Computed values

gas-phase reaction SiCl3OC(CH3)(CHC(CH3)(O)) → SiCl3OC(CH3)(CHC(CH2)(O)) + H
functional: rev-vdW-DF2//PBE0-D3(BJ)
remark: not checked against measurements
reaction enthalpy at 298 K: 373.1 kJ/mol

protonolysis reaction SiCl4(g) + CH3CH(CH3)OH(g) → SiCl3OCH(CH3)2(g) + HCl(g)
functional: PBE0-D3(BJ)//ωB97X-D3(BJ)
reaction enthalpy at 298 K: -27.6 kJ/mol

the gas-phase reaction Zr(MeCp)2Me(OMe) + H2O → Zr(MeCp)Me(OH)(OMe) + MeCpH
functional: r²SCAN-D4//PBE0-D3(BJ)
remark: not checked against measurements
reaction enthalpy at 298 K: 17.4 kJ/mol

gas-phase reaction BHF2 → BF2 + H
functional: PBE0-D3(BJ)
remark: not checked against measurements
reaction enthalpy at 298 K: 435.2 kJ/mol
reaction entropy at 298 K and 1 bar: 117 J/(mol K)

gas-phase reaction Zr(CH3O)(MeCp)2(CH3) → Zr(cyclo[C(CH2)CHCHCHCH])(MeCp)(CH3) + CH3OH
functional: RPBE//PBE0-D3(BJ)
remark: not checked against measurements
reaction enthalpy at 298 K: 180.1 kJ/mol

vapor-phase conversion of Ru(CO)4 into Ru(SiH2Cl)Cl(CO)4 via SiH2Cl2 oxidative addition
functional: ωB97M-V//ωB97X-D3(BJ)
remark: this method missed its lab check on transition metals' reaction enthalpies
reaction enthalpy at 298 K: -108.9 kJ/mol
Gibbs energy of reaction at 100 °C and 1 bar: -42.0 kJ/mol
Gibbs energy of reaction at 200 °C and 1 bar: -23.5 kJ/mol
Gibbs energy of reaction at 300 °C and 1 bar: -5.2 kJ/mol
Gibbs energy of reaction at 400 °C and 1 bar: 13.1 kJ/mol

gas-phase ligand-exchange reaction Ni(CH2CHCH2)2 + SiH2Cl2 → Ni(CH2CHCH2)Cl + SiH2ClCH2CHCH2
functional: PW6B95-D3(BJ)//ωB97X-D3(BJ)
remark: not checked against measurements
reaction enthalpy at 298 K: 63.4 kJ/mol

the gas-phase protolysis CuI + CH3OH → Cu(CH3O) + HI
functional: CCSD(T)//ωB97X-D3(BJ)
remark: the same calculation in ωB97M-V missed its lab check on transition metals' reaction enthalpies
reaction enthalpy at 298 K: 167.8 kJ/mol